When AlAs (F-43m) is measured, the ionisation energy is 6 eV.
Q: What does HSE06 give for the (10-10) surface of wurtzite AlAs in P63mc (3.4 Å film)?
A: The IP is 6.11 eV.

Q: What does LDA give for the (11-20) surface of Ca2NI in R-3m (5.6 Å film)?
A: The theoretical direct band gap is 0.659 eV.

Task: estimate the HSE06@PBE result for the (010) surface of Ba2LaTaO6 in C2/m (6.1 Å film).
Answer: E$_{vac}$ − E$_{CBM}$ 2.00 eV

Q: What does PBE give for a (001) slab of Cu$_{3}$Al$_{2}$ (around 8 Å thick, {210} surface in the parent cubic setting)?
A: The workfunction is 4.33 eV.

Task: estimate the LAK result for a neutral missing vanadium atom (Va$_{V}$) in C15 TaV$_{2}$ (in the vanadium-rich limit, using a cell of 24 atoms) (remark: doubtful: it includes the strain energy of another functional's geometry).
Answer: formation energy 2.56 eV

Q: What does LDA give for cubic Y$_{2}$CaSe$_{4}$ in Fd-3m?
A: The enthalpy of formation is -1.89 eV per atom.

Q: What does PBEsol give for thorium-site yttrium (Y$_{Th}$) in tetragonal ThTc$_{2}$Si$_{2}$ in I4/mmm ((001) biaxial strain ε$_{∥}$ = +1.6% (ordered-cell indexing), 1 of 5 sublattice sites)?
A: The ΔE$_{sub}$ is 0.37 eV.

Task: estimate the HSE06@PBE result for a sheet of AgGaBr4 in C2/m (1 layer).
Answer: theoretical electronic band gap 2.62 eV

Q: What does PBEsol give for orthorhombic Fe$_{2}$Co(100) in Fmmm (film thickness 4.2 Å)?
A: The near-Fermi-level density of states (DOS, window half-width ≈ 0.2 eV) is 1.431 states/eV per atom, the spin polarisation near the Fermi level is -70.97 % and the maximum site-projected spin moment is 2.921 μ_B.

Experimentally, bulk CsI (phase not stated) has a band gap of 6.2 eV (Tl-activated, approximate).
Task: estimate the r²SCAN result for rock-salt caesium iodide(110) (film thickness 16.7 Å).
Answer: theoretical electronic band gap 4.07 eV

Task: estimate the PBEsol result for orthorhombic molybdenum digermanide(001) (film thickness 8.5 Å).
Answer: surface energy σ 2.43 J/m2

Task: estimate the PET-OMat-S+D3(BJ) (machine-learned potential) result for rhombohedral InGa$_{4}$As$_{4}$Sb in R3m.
Answer: Hill-averaged shear modulus G$_{H}$ 31.41 GPa, VRH Young's modulus 79.99 GPa, C11 104.5 GPa, C12 38.06 GPa, C13 30.83 GPa and C33 121.0 GPa

As measured, InAs (F-43m) has an ionisation energy of 5.31 eV (photothreshold).
Task: estimate the RPBE result for wurtzite indium monoarsenide(10-10) in P6$_{3}$mc (film thickness 14.9 Å).
Answer: IP 4.65 eV

Q: What does PBE give for a neutral H interstitial in AgAl in Pmmn (under -1.2% of biaxial strain in the (010) plane, 32-atom cell, Ag-rich)?
A: The formation energy is 0.87 eV.

Task: estimate the PBEsol result for a neutral missing carbon atom (v$_{C}$) in zirconium sulfocarbide MAX phase (32-atom cell, μ$_{i}$ = μ$_{i}$(pure element)).
Answer: formation energy 3.08 eV

Task: estimate the r²SCAN result for trigonal Mg$_{3}$SiGe$_{2}$N$_{3}$P$_{3}$ in P31m.
Answer: average high-frequency dielectric constant 6.937 and n$_{∞}$ (orientational average) 2.634

Measurements on undoped CdAl2S4 (tetragonal, I-4) find a band gap of 4.2 eV (approximate).
Task: estimate the PBEsol result for In substituting for Cd in defect chalcopyrite CdAl2S4 in I-4 (1 in 5).
Answer: theoretical largest eigenvalue gap in the neighborhood of the Fermi level 2.097 eV and theoretical HOMO-LUMO energy gap ΔE$_{HL}$ 0.000 eV

Q: What does optB88-vdW give for iridium-site iron (Fe$_{Ir}$) in rhombohedral Zr$_{2}$IrAuSn$_{2}$ in R3m (substitution level 1/4)?
A: The total magnetization of the cell is 0.953 μ_B and the maximum site-projected spin moment is 0.804 μ_B.

Q: What does mBJ give for Hf2ZrSnO8 in I-42m?
A: The average electron effective mass is 1.37 m₀.

Measurements on AlN (wurtzite, P63mc) find an electron affinity of 1.9 eV (298 K).
Task: estimate the AM05 result for wurtzite aluminium nitride(11-20) (film thickness 4.7 Å).
Answer: E$_{vac}$ − E$_{CBM}$ 3.25 eV

Task: estimate the PET-OMAD-S (machine-learned potential) result for titanium-site hafnium (Hf$_{Ti}$) in C54 titanium disilicide in Fddd (substitution level 1/12).
Answer: ΔE$_{sub}$ 0.41 eV

Task: estimate the MACE-MPA-0 (machine-learned potential) result for neutral antisite indium on the aluminum sublattice (In$_{Al}$) (site 1 of 2) in tetragonal InAl$_{3}$P$_{4}$ in I-42m (32-atom cell, μ$_{i}$ = μ$_{i}$(pure element)).
Answer: formation energy 0.90 eV

Q: What does PBE+D3(BJ) give for a two-dimensional crystal of monoclinic VSn$_{2}$S$_{6}$ in C2/m (1L nanosheet)?
A: The enthalpy of formation is -0.50 eV per atom.

Q: What does PW91 give for vacancy-ordered double perovskite dipotassium hexabromoplatinate(111) in Fm-3m (film thickness 6.1 Å)?
A: The theoretical direct band gap is 1.562 eV.

Q: What does PBE give for orthorhombic PtAuSn$_{8}$(010) in C222 (film thickness 11.8 Å)?
A: The near-Fermi-level density of states (DOS, window half-width ≈ 0.2 eV) is 0.458 states/eV per atom.

Q: What does SevenNet-0 (machine-learned potential) give for tetragonal barium trisulfide (BaS$_{3}$) in P-42$_{1}$m?
A: The largest normal-mode wavenumber at the simulation cell's Brillouin-zone center is 436.0 cm⁻¹.

Q: What does PBE give for tetragonal LiSrN in P4$_{2}$/mmc?
A: The volume per atom is 18.2 Å³ per atom.

Task: estimate the SevenNet-0 (machine-learned potential) result for a neutral missing antimony atom (v$_{Sb}$) (next to 3 Al and 1 Ga) in trigonal Ga$_{2}$AlPSb$_{2}$ in P3m1 (24-atom cell, μ$_{i}$ = μ$_{i}$(pure element)).
Answer: formation energy 2.19 eV

Q: What does PBEsol give for LiInO2 in R-3m?
A: The average electron effective mass is 0.32 m₀.

Q: What does r²SCAN give for a neutral Ge-on-Pt antisite (next to 2 Ge, 6 Pt and 2 Si) in Pt8GeSi3 in C2/m (24-atom cell, from the pure elements)?
A: The formation energy is 2.63 eV.

Task: estimate the LDA result for a neutral Pb-on-Si antisite in PbSiGe2 in R3m (28-atom cell).
Answer: near-Fermi-level density of states (DOS, window half-width ≈ 0.4 eV) 0.162 states/eV per atom

Measurements on CdSnO3 (perovskite structure, Pnma) find a longitudinal speed of sound of 6.33 km/s (polycrystal) and a transverse speed of sound of 3.38 km/s (polycrystal).
Q: What does PBE give for monoclinic cadmium metastannate (CdSnO$_{3}$) in C2/m?
A: The Hill-averaged shear modulus G$_{H}$ is 19.92 GPa, the VRH Young's modulus is 54.12 GPa, the Poisson's ratio (Voigt–Reuss–Hill average) is 0.358, the longitudinal sound speed in the polycrystalline material is 3.751 km/s and the transverse sound velocity v$_{t}$ of the polycrystalline aggregate is 1.763 km/s.